Calculated properties

Task: estimate the DFT-PBEsol result for SnBa₃Cl₂ (Immm).
Answer: density of states within about 0.2 eV of the Fermi energy 0.322 states/eV per atom, Voigt–Reuss–Hill shear modulus 11.78 GPa, E_VRH 30.19 GPa, Poisson's ratio (Voigt–Reuss–Hill average) 0.282, longitudinal sound velocity vl (polycrystalline) 2.905 km/s and polycrystalline shear wave velocity 1.601 km/s

Q: What does TM give for a (112̄0)-oriented In₆MgCa₂ surface (P3̄m1) (9.6 Å thick layer)?
A: The density of states within about 0.2 eV of the Fermi energy is 0.568 states/eV per atom.

Task: estimate the DFT-PBEsol result for a (100)-oriented Ta₈Ti surface (I4/mmm) (14.7 Å thick layer).
Answer: density of states within about 0.2 eV of the Fermi energy 1.130 states/eV per atom

Q: What does DFT-r2SCAN give for the (100) surface of Zr3TiN4 (I4/mmm) (4.5 Å film) (remark: doubtful)?
A: The density of states within about 0.2 eV of the Fermi energy is 0.497 states/eV per atom.

Q: What does DFT (LDA) give for a (100) slab of PdTi (around 11 angstroms thick, outermost palladium swapped out for nickel)?
A: The density of states within about 0.2 eV of the Fermi energy is 1.326 states/eV per atom.

Q: What does DFT-PBEsol give for the (11-20) surface of Mg4PtSi2 (R-3m) (6.6 Å film)?
A: The density of states within about 0.2 eV of the Fermi energy is 0.439 states/eV per atom.

Task: estimate the HSE12s result for a (100)-oriented ZrSc₂YSb₂ surface (I4mm) (6.2 Å thick layer).
Answer: density of states within about 0.2 eV of the Fermi energy 0.747 states/eV per atom

Task: estimate the r2SCAN+SOC result for a (0001)-oriented Bi₆AuPd₃Sb₂ surface (R3̄) (4.0 Å thick layer) (remark: doubtful: the cells may differ in a second way, such as a distortion that only some of them made, so their differences needn't come from the stated change).
Answer: density of states within about 0.2 eV of the Fermi energy 0.559 states/eV per atom

Q: What does DFT-PBEsol give for the (110) surface of AuSnSb2 (I-42d) (4.5 Å film)?
A: The density of states within about 0.2 eV of the Fermi energy is 0.776 states/eV per atom.

Task: estimate the rVV10 result for an atomically thin sheet of Mo₂NbS₂Se₄ (Cm) (2 ML).
Answer: density of states within about 0.2 eV of the Fermi energy 0.483 states/eV per atom

Q: What does DFT-r2SCAN give for a (110)-oriented MoV₂Nb₈ surface (C2/m) (8.7 Å thick layer)?
A: The density of states within about 0.2 eV of the Fermi energy is 1.173 states/eV per atom.

Task: estimate the DFT (LDA) result for the (10-10) surface of Mg5Cu (P-62m) (9.2 Å film).
Answer: density of states within about 0.2 eV of the Fermi energy 0.419 states/eV per atom

Q: What does DFT (LDA) give for the (111) surface of PdZn3 (Pm-3m) (4.4 Å film) (remark: doubtful)?
A: The density of states within about 0.2 eV of the Fermi energy is 0.434 states/eV per atom.

Task: estimate the r2SCAN+D3(BJ)+SOC result for a (112̄0)-oriented Ga₄Pd₂RhBa surface (R3̄m) (10.6 Å thick layer).
Answer: density of states within about 0.2 eV of the Fermi energy 0.601 states/eV per atom

Q: What does DFT-PBEsol give for the (10-10) surface of Zr3Ru2NiGa3 (P-62m) (18.4 Å film)?
A: The density of states within about 0.2 eV of the Fermi energy is 0.660 states/eV per atom.

Q: What does DFT-HSE06 give for a (100) slab of Sc₅GeS₅ (film thickness ~11 Å, plane indexed on the ordered lattice)?
A: The density of states within about 0.2 eV of the Fermi energy is 0.288 states/eV per atom.

Task: estimate the TM result for a (100)-oriented Mn₂YSi₂ surface (I4/mmm) (7.7 Å thick layer).
Answer: density of states within about 0.2 eV of the Fermi energy 0.573 states/eV per atom, electron spin polarization in an energy window around EF -3.30 % and highest spin magnetic moment among all atomic sites 2.889 μB

Q: What does DFT-PBEsol give for a (110)-oriented InFeZr₂ surface (P4/mmm) (6.7 Å thick layer)?
A: The density of states within about 0.2 eV of the Fermi energy is 1.001 states/eV per atom and the electron spin polarization in an energy window around EF is -3.84 %.

Q: What does HSEsol give for a (100)-oriented Zn₂Ag₃Mg₃ surface (Immm) (6.7 Å thick layer)?
A: The density of states within about 0.2 eV of the Fermi energy is 0.254 states/eV per atom.

Task: estimate the DFT-PBEsol result for a (110)-oriented Hf₅Te₄ surface (I4/m) (15.0 Å thick layer).
Answer: density of states within about 0.2 eV of the Fermi energy 0.530 states/eV per atom

Task: estimate the DFT-HSE06 result for a (110)-oriented In₃Ag₈ surface (C2/m) (3.7 Å thick layer).
Answer: density of states within about 0.2 eV of the Fermi energy 0.363 states/eV per atom

Task: estimate the optB88-vdW result for Y2PtIn (P4/mmm).
Answer: density of states within about 0.2 eV of the Fermi energy 0.657 states/eV per atom and mean Fermi velocity ⟨vF⟩ 4.537 10⁵ m/s

Q: What does r2SCAN+rVV10 give for a sheet of WSnS2Se2 (Cm) (1 layer)?
A: The density of states within about 0.2 eV of the Fermi energy is 0.292 states/eV per atom.

Q: What does rev-vdW-DF2 give for the (100) surface of Be4B (P4/nmm) (8.3 Å film)?
A: The density of states within about 0.2 eV of the Fermi energy is 0.180 states/eV per atom.

Q: What does DFT-r2SCAN give for a (112̄0)-oriented ZnLaAsN surface (P6₃mc) (10.0 Å thick layer)?
A: The density of states within about 0.2 eV of the Fermi energy is 0.752 states/eV per atom.

Q: What does DFT-PBEsol give for a (112̄0)-oriented Zn₄AgAu₃ surface (R3̄m) (6.6 Å thick layer)?
A: The density of states within about 0.2 eV of the Fermi energy is 0.294 states/eV per atom.

Task: estimate the HISS result for a (112̄0)-oriented In₂Cu₂AgNi surface (P3m1) (4.4 Å thick layer) (remark: doubtful).
Answer: density of states within about 0.2 eV of the Fermi energy 0.273 states/eV per atom

Task: estimate the r2SCAN+SOC result for a (101)-oriented MoZr₅ surface (P4/mmm) (12.7 Å thick layer) (remark: doubtful: the cells may differ in a second way, such as a distortion that only some of them made, so their differences needn't come from the stated change).
Answer: density of states within about 0.2 eV of the Fermi energy 1.175 states/eV per atom

Q: What does DFT-PBEsol give for a (100)-oriented Co₅Ti surface (Cmmm) (3.5 Å thick layer) (remark: doubtful)?
A: The density of states within about 0.2 eV of the Fermi energy is 1.222 states/eV per atom, the electron spin polarization in an energy window around EF is -55.94 % and the highest spin magnetic moment among all atomic sites is 1.543 μB.

Task: estimate the HSEsol result for YPtPdIn (F-43m).
Answer: density of states within about 0.2 eV of the Fermi energy 0.399 states/eV per atom and mean Fermi velocity ⟨vF⟩ 8.492 10⁵ m/s

Q: What does DFT-PBEsol give for a (100)-oriented CuPdMg₃ surface (Cmcm) (8.9 Å thick layer)?
A: The density of states within about 0.2 eV of the Fermi energy is 0.431 states/eV per atom.

Q: What does DFT-PBEsol give for AgTaHf (P4/nmm)?
A: The density of states within about 0.2 eV of the Fermi energy is 0.834 states/eV per atom, the Voigt–Reuss–Hill shear modulus is 62.40 GPa, the E_VRH is 164.6 GPa, the elastic constant C11 is 207.1 GPa, the elastic constant C12 is 121.5 GPa and the elastic constant C13 is 126.3 GPa.